Na2SO4-III; r²SCAN; energy of formation: -1.97 eV per atom [observed: formation enthalpy -330.9 kcal/mol (III, 298 K)]
Na2Sn(OH)6 in R-3, #148; PET-MAD corrected by r²SCAN+rVV10, by classical dynamics (remark: an upper limit); log10 of Na's tracer diffusion coefficient (or its upper limit) at 600 K with 2% of its sites empty, in dynamics under a potential corrected by DFT: -7.36 cm²/s; log ionic conductivity of Na (or its upper limit) at 600 K with 2% of its sites empty: -2.75 log₁₀ of S/cm